Simulation summary

According to GGA-PBE, ordered PtS0.5Se1.5 [P3m1, #156] (remark: doubtful: it includes the strain energy of another functional's geometry) has a ΔE relative to the P-3m1 ordered structure (25% unlike pairs) of -1.404 meV/atom.